formula & symmetry & system & theory & remark & result \\
\hline
ordered In$_{0.6}$Ga$_{0.4}$As$_{0.2}$Sb$_{0.8}$ & C2 & $\mathrm{Si_{Ga}}$ (site 2 of 2), 1-in-6 replacement & DFT-HSE06 & - & theoretical gap between filled and empty levels 0.000 eV \\
In$_{5}$AlAs$_{3}$Sb$_{3}$ & P3m1 & neutral $\mathrm{In_{Sb}}$ (site 2 of 3), calculated in a cell of 36 atoms & DFT-PBEsol & - & theoretical gap between filled and empty levels 0.000 eV \\
Ga$_{5}$AlAs$_{2}$Sb$_{4}$ & Pm & neutral $\mathrm{Sb_{i}}$, calculated in a cell of 24 atoms & DFT (LDA) & - & theoretical gap between filled and empty levels 0.000 eV \\
beta-magnesium molybdate & - & $\mathrm{Se_{Mg}}$ (site 1 of 2), 1-in-8 replacement & DFT-PBEsol & - & theoretical gap between filled and empty levels 1.512 eV \\
Sr2SeBr2 & - & Te substituting for Br in a sheet, 1 in 14 & DFT-HSE06 & - & theoretical gap between filled and empty levels 1.365 eV; net spin moment of the cell 1 μB; largest spin moment on one atom 0.670 μB \\
In$_{3}$Ga$_{3}$As$_{5}$Sb & Pmm2 & - & optB88-vdW & - & theoretical gap between filled and empty levels 0.000 eV \\
Ga$_{4}$B$_{2}$As$_{5}$Sb & P3m1 & neutral $\mathrm{Va_{B}}$ (site 1 of 2), calculated in a cell of 36 atoms & DFT-PBEsol & doubtful: the moment doesn't fit the electron count, so bands are partly filled on this k-mesh & theoretical gap between filled and empty levels 0.000 eV \\
CrVP2O8F2 & P-1 & - & DFT-HSE06 & - & theoretical gap between filled and empty levels 1.010 eV; largest spin moment on one atom 2.809 μB \\